formula	space group	system	theory	remark	result
GaAl7N8	Cm	Mg on Al's site, an ordered alloy, on the 2a site with 4 N neighbours at a mean 1.90 Å	DFT (r2SCAN)	-	no. of unpaired electrons for defect charge 0 1; no. of unpaired electrons for defect charge -1 0.0
beta-Si3N4	P63/m	interstitial P	DFT (r2SCAN)	the spin is unsure; a lower state may be missing	no. of unpaired electrons for defect charge +2 1; no. of unpaired electrons for defect charge +1 2; no. of unpaired electrons for defect charge 0 1; no. of unpaired electrons for defect charge -1 0.0; no. of unpaired electrons for defect charge -3 0.0; P site-projected magnetic moment inside the PAW augmentation sphere, defect charge +2 0.37 μ_B
rhombohedral LiNbO3	No. 161	Ti_Li	DFT (r2SCAN)	the spin is unsure	no. of unpaired electrons for defect charge +3 0.0; no. of unpaired electrons for defect charge +2 1; no. of unpaired electrons for defect charge +1 0.0; Ti site-projected magnetic moment inside the PAW augmentation sphere, defect charge +2 0.53 μ_B
YAG (Y3Al5O12)	-	Ti_Al, on the 16a site with 6 O neighbours at a mean 1.92 Å	DFT (r2SCAN)	the spin is unsure	no. of unpaired electrons for defect charge +1 0.0; no. of unpaired electrons for defect charge 0 1; no. of unpaired electrons for defect charge -1 2; Ti site-projected magnetic moment inside the PAW augmentation sphere, defect charge 0 0.89 μ_B; Ti site-projected magnetic moment inside the PAW augmentation sphere, defect charge -1 1.30 μ_B
hexagonal BN	-	As_N	r2SCAN+rVV10	-	no. of unpaired electrons for defect charge +1 1; no. of unpaired electrons for defect charge 0 0.0; no. of unpaired electrons for defect charge -1 1; As site-projected magnetic moment inside the PAW augmentation sphere, defect charge -1 0.01 μ_B
GeAsSe	No. 52	P_Se	r2SCAN+rVV10	-	no. of unpaired electrons for defect charge +1 0.0; no. of unpaired electrons for defect charge 0 1; no. of unpaired electrons for defect charge -1 0.0; P site-projected magnetic moment inside the PAW augmentation sphere, defect charge 0 0.31 μ_B
Pb2ZrTiO6	R3m	interstitial As	DFT (r2SCAN)	the spin is unsure; a lower state may be missing	no. of unpaired electrons for defect charge +5 0.0; no. of unpaired electrons for defect charge +3 0.0; no. of unpaired electrons for defect charge +2 1; no. of unpaired electrons for defect charge +1 0.0; no. of unpaired electrons for defect charge -1 0.0; As site-projected magnetic moment inside the PAW augmentation sphere, defect charge +2 0.24 μ_B
3R-MoS2	No. 160	Ge_Mo	r2SCAN+rVV10	the spin is unsure	no. of unpaired electrons for defect charge 0 2; no. of unpaired electrons for defect charge -1 1; no. of unpaired electrons for defect charge -2 0.0; Ge site-projected magnetic moment inside the PAW augmentation sphere, defect charge 0 0.01 μ_B; Ge site-projected magnetic moment inside the PAW augmentation sphere, defect charge -1 0.00 μ_B
Si2CN4	No. 41	As_i	DFT (r2SCAN)	the spin is unsure; a lower state may be missing	no. of unpaired electrons for defect charge +3 0.0; no. of unpaired electrons for defect charge +2 1; no. of unpaired electrons for defect charge +1 0.0; no. of unpaired electrons for defect charge 0 1; no. of unpaired electrons for defect charge -1 0.0; no. of unpaired electrons for defect charge -2 1
WO3	P21/c	P on W's site	DFT (r2SCAN)	-	no. of unpaired electrons for defect charge +3 0.0; no. of unpaired electrons for defect charge +2 1; no. of unpaired electrons for defect charge -1 0.0; P site-projected magnetic moment inside the PAW augmentation sphere, defect charge +2 -0.01 μ_B
wurtzite AlN	P63mc	Ru on Al's site	DFT (r2SCAN)	the spin is unsure	no. of unpaired electrons for defect charge +3 2; no. of unpaired electrons for defect charge +2 1; no. of unpaired electrons for defect charge +1 0.0; no. of unpaired electrons for defect charge 0 1; no. of unpaired electrons for defect charge -2 3; no. of unpaired electrons for defect charge -3 2
monoclinic HfO2	No. 14	Br_O, on the 4e site with 3 Hf + 1 O neighbours at a mean 2.19 Å	DFT (r2SCAN)	-	no. of unpaired electrons for defect charge +1 0.0; no. of unpaired electrons for defect charge 0 1
ordered Ge0.25Si0.75	No. 115	Y_Si, an ordered alloy, on the 2g site with 2 Si + 2 Ge neighbours at a mean 2.38 Å	DFT (r2SCAN)	-	no. of unpaired electrons for defect charge +1 0.0; no. of unpaired electrons for defect charge 0 1; no. of unpaired electrons for defect charge -1 0.0; Y site-projected magnetic moment inside the PAW augmentation sphere, defect charge 0 0.06 μ_B
zirconium oxide ZrO2	No. 137	Si_Zr	DFT (r2SCAN)	-	no. of unpaired electrons for defect charge +3 1; no. of unpaired electrons for defect charge +2 0.0; no. of unpaired electrons for defect charge 0 0.0
tungstenite (WS2)	No. 194	Si_i	r2SCAN+rVV10	the spin is unsure; a lower state may be missing	no. of unpaired electrons for defect charge +2 0.0; no. of unpaired electrons for defect charge +1 1; no. of unpaired electrons for defect charge 0 0.0; no. of unpaired electrons for defect charge -2 0.0
ScAl7N8	Cm	Mg on Sc's site, an ordered alloy	DFT (r2SCAN)	-	no. of unpaired electrons for defect charge 0 1; no. of unpaired electrons for defect charge -1 0.0
α-quartz GeO2	P3121	Hf on Ge's site	DFT (r2SCAN)	-	no. of unpaired electrons for defect charge +3 1; no. of unpaired electrons for defect charge +2 0.0; no. of unpaired electrons for defect charge +1 1; no. of unpaired electrons for defect charge 0 0.0
2H-MoTe2	-	Ti_Mo	r2SCAN+rVV10	the spin is unsure	no. of unpaired electrons for defect charge -1 1; no. of unpaired electrons for defect charge -2 0.0; Ti site-projected magnetic moment inside the PAW augmentation sphere, defect charge -1 0.12 μ_B
rhombohedral YOF	-	B_O	DFT (r2SCAN)	the spin is unsure	no. of unpaired electrons for defect charge +3 0.0; no. of unpaired electrons for defect charge +1 2; no. of unpaired electrons for defect charge -1 2; no. of unpaired electrons for defect charge -2 1; no. of unpaired electrons for defect charge -3 0.0
zinc-blende InAs	F-43m	interstitial Fe	r2SCAN+rVV10	a lower state may be missing	no. of unpaired electrons for defect charge +2 4; no. of unpaired electrons for defect charge +1 3; Fe site-projected magnetic moment inside the PAW augmentation sphere, defect charge +2 3.24 μ_B; Fe site-projected magnetic moment inside the PAW augmentation sphere, defect charge +1 2.85 μ_B
tausonite (SrTiO3)	-	Ni_i	DFT (r2SCAN)	a lower state may be missing	no. of unpaired electrons for defect charge +4 2; no. of unpaired electrons for defect charge +3 1; no. of unpaired electrons for defect charge +2 0.0; no. of unpaired electrons for defect charge +1 1; Ni site-projected magnetic moment inside the PAW augmentation sphere, defect charge +4 0.57 μ_B; Ni site-projected magnetic moment inside the PAW augmentation sphere, defect charge +3 0.52 μ_B
bixbyite In2O3	Ia-3	C on O's site	DFT (r2SCAN)	-	no. of unpaired electrons for defect charge +4 0.0; no. of unpaired electrons for defect charge +3 1
diamond cubic Si	No. 227	Na_Si	DFT (r2SCAN)	the spin is unsure	no. of unpaired electrons for defect charge 0 1; Na site-projected magnetic moment inside the PAW augmentation sphere, defect charge 0 0.00 μ_B
wurtzite BeO	P63mc	interstitial Li	DFT (r2SCAN)	a lower state may be missing	no. of unpaired electrons for defect charge +1 0.0; no. of unpaired electrons for defect charge 0 1
tetragonal perovskite BaTiO3	-	F_i	DFT (r2SCAN)	the perfect host is probably unstable at 0 K; the spin is unsure; a lower state may be missing; the guest may have taken a host atom's site	no. of unpaired electrons for defect charge +2 1; F site-projected magnetic moment inside the PAW augmentation sphere, defect charge +2 0.00 μ_B
ordered Hf0.5Zr0.5O2	No. 4	Cu_Hf, an ordered alloy	DFT (r2SCAN)	the spin is unsure	no. of unpaired electrons for defect charge +3 2; no. of unpaired electrons for defect charge +1 2; no. of unpaired electrons for defect charge -1 2; no. of unpaired electrons for defect charge -2 1; no. of unpaired electrons for defect charge -3 0.0; Cu site-projected magnetic moment inside the PAW augmentation sphere, defect charge +3 0.00 μ_B
zinc-blende AlAs	-	substitutional vanadium impurity at the aluminum site	DFT (r2SCAN)	-	no. of unpaired electrons for defect charge +1 1; no. of unpaired electrons for defect charge 0 2; no. of unpaired electrons for defect charge -1 3; V site-projected magnetic moment inside the PAW augmentation sphere, defect charge +1 1.29 μ_B; V site-projected magnetic moment inside the PAW augmentation sphere, defect charge 0 1.97 μ_B; V site-projected magnetic moment inside the PAW augmentation sphere, defect charge -1 2.42 μ_B
α-Ga2O3	-	P_O	DFT (r2SCAN)	-	no. of unpaired electrons for defect charge +7 0.0; no. of unpaired electrons for defect charge +5 0.0; no. of unpaired electrons for defect charge +4 1; no. of unpaired electrons for defect charge +3 0.0; no. of unpaired electrons for defect charge +1 0.0; no. of unpaired electrons for defect charge -1 0.0
4H-SiC	-	Fe_Si, on the 2b site with 4 C neighbours at a mean 1.89 Å	DFT (r2SCAN)	-	no. of unpaired electrons for defect charge +2 2; no. of unpaired electrons for defect charge -1 5; no. of unpaired electrons for defect charge -2 4; Fe site-projected magnetic moment inside the PAW augmentation sphere, defect charge +2 2.01 μ_B; Fe site-projected magnetic moment inside the PAW augmentation sphere, defect charge -1 3.65 μ_B; Fe site-projected magnetic moment inside the PAW augmentation sphere, defect charge -2 3.17 μ_B
CuAu-ordered Ga0.5Al0.5As	No. 115	B_As, an ordered alloy	DFT (r2SCAN)	-	no. of unpaired electrons for defect charge -1 1; no. of unpaired electrons for defect charge -2 0.0; B site-projected magnetic moment inside the PAW augmentation sphere, defect charge -1 0.07 μ_B
cadmoselite (CdSe)	-	As_Cd	r2SCAN+rVV10	-	no. of unpaired electrons for defect charge +2 1; no. of unpaired electrons for defect charge +1 0.0; no. of unpaired electrons for defect charge 0 1; As site-projected magnetic moment inside the PAW augmentation sphere, defect charge +2 0.07 μ_B
2H-WSe2	-	Ge_Se	r2SCAN+rVV10	the spin is unsure	no. of unpaired electrons for defect charge -1 1; no. of unpaired electrons for defect charge -2 0.0; Ge site-projected magnetic moment inside the PAW augmentation sphere, defect charge -1 0.26 μ_B